Simulation summary

[HSE06-D3(BJ)//r2SCAN+rVV10 with a ωB97M-V cluster correction] α-cristobalite SiO2(101) with 4.9 single silanols per nm², reaction O-Cu(dmap)* + H2O → O-Cu(OH)* + Hdmap (co-reactant's ligand exchange; following O-H* + Cu(dmap)2 → O-Cu(dmap)* + Hdmap; the grafted Cu is bonded to one O and one OH of the surface; dmap = 1-dimethylamino-2-propoxo), 1.63 nm² cell (remark: not checked against measurements; the reference surface relaxed to a lower form): adsorption energy before reaction (negative if bound) = -0.72 eV, energy of the separated products relative to the separated reactants = 1.41 eV, energy of the adsorbed products relative to the separated reactants, before desorption = -0.09 eV, energy cost of desorbing the gaseous product from the surface = 1.49 eV
[r2SCAN-D4/SMD//B3LYP-D4 with 12 explicit outer waters] complexation equilibrium [Hf(H₃SiO₄)(OH)(H₂O)₅]²⁺ + H₄SiO₄ ⇄ [Hf(H₃SiO₄)₂(H₂O)₆]²⁺ in water, ligand, in any protonation state: silicate (remark: not checked against measurements, and ωB97M-V/SMD's mean absolute error on binding constants is 2.5 log units): log10 equilibrium constant (25 °C) = 0.7
[HSE06-D3(BJ)//r2SCAN+rVV10] LaCl3(10-10), reaction La* + 3 Cl* + 3 HNMe2(g) → La vacancy + La(NMe2)3(g) + 3 HCl(g) at a top La atom (originally bonded to 8 Cl), 1.96 nm² cell (remark: r2SCAN+rVV10 missed its lab check on which materials etch): overall ΔE per removed atom = 9.50 eV
[HSE06-D3(BJ)//r2SCAN+rVV10 with a ωB97M-V cluster correction] Ge(111) with a monolayer of H (one on each outermost Ge atom), etch step (*Ge)GeF3 + HF(g) + H2O(g) → *GeH + GeF4(g) + H2O(g) (HF breaking the last Ge-Ge back bond, with H2O as the proton's relay; once the site has reacted with 2 HF), lateral cell size: 1.25 nm² (remark: r2SCAN+rVV10 missed its lab check on barriers; a barrierless path may exist; a lower path may exist; may include the relief of strain in an etched pit; other bonds change too): backward barrier from the surface-bound products = 1.07 eV